Simulation summary

(310)-oriented CaLa2Bi2 surface (P4/mbm, no. 127) | DFT-r2SCAN | surface formation energy 0.80 J/m2
(11-26)-oriented MnAl5 surface (R-3c, no. 167) | DFT-r2SCAN | surface formation energy 1.12 J/m2
(110)-oriented Co2MnSi surface (Imm2, no. 44) | DFT-r2SCAN | surface formation energy 2.17 J/m2
(10-2)-oriented K2AgF4 surface (P21/c, no. 14) | DFT-r2SCAN | surface formation energy 0.20 J/m2
CuMgInTe3 (Cm), (010) surface | r2SCAN+rVV10 | surface formation energy 0.46 J/m2
LiIr2Si (Fm-3m), (100) surface | DFT-r2SCAN | surface formation energy 2.40 J/m2
Ti4CN2 (Cmcm), (012) surface | DFT-r2SCAN | surface formation energy 2.16 J/m2
(11-20)-oriented MgNi3H6 surface (R3, no. 146), non-spin-polarized | DFT-r2SCAN | surface formation energy 0.75 J/m2
(111)-oriented A15 Ti3Pt surface | DFT-r2SCAN | surface formation energy 2.25 J/m2
(211)-oriented cubic SrSnO3 surface | DFT-r2SCAN | surface formation energy 1.47 J/m2
(201)-oriented MgAs2 surface (Pna21, no. 33) | DFT-r2SCAN | surface formation energy 0.58 J/m2
(301)-oriented Ce2Rh4Pt2B surface (I4/mmm, no. 139) | DFT-r2SCAN | surface formation energy 1.91 J/m2
(010)-oriented BaGdCuTe3 surface (Cmcm, no. 63) | DFT-r2SCAN | surface formation energy 0.46 J/m2
MgFeCrO4 (Imma), (110) surface | r2SCAN+U | surface formation energy 1.48 J/m2
BaCa2MgSi2O8 (P-3), (0001) surface | DFT-r2SCAN | surface formation energy 1.07 J/m2
(110)-oriented ordered Ge0.125Si0.875 surface (P1, no. 1) | DFT-r2SCAN (remark: may be polar) | surface formation energy 1.61 J/m2